Calculated properties

[r²SCAN] alpha-Al2O3 (space group R-3c), interstitial N, charge -3: N self-force constant along the softest principal axis = 16.3 eV/Å², on-site force constant of N along the intermediate principal axis = 27.3 eV/Å², N self-force constant along the stiffest principal axis = 35.6 eV/Å²
[PBEsol] C (space group Fd-3m), interstitial N, neutral, 1 unpaired electron (remark: from a small supercell, whose images affect the defect strongly): N self-force constant along the softest principal axis = 10.4 eV/Å², on-site force constant of N along the intermediate principal axis = 69.5 eV/Å², N self-force constant along the stiffest principal axis = 103 eV/Å²
[PBEsol] 3C-SiC, nitrogen replacing carbon, charge +1: isotropic on-site force constant of N = 17.7 eV/Å²
[r²SCAN] diamond cubic Si (space group Fd-3m), N on Si's site, charge +1: isotropic on-site force constant of N = 9.2 eV/Å²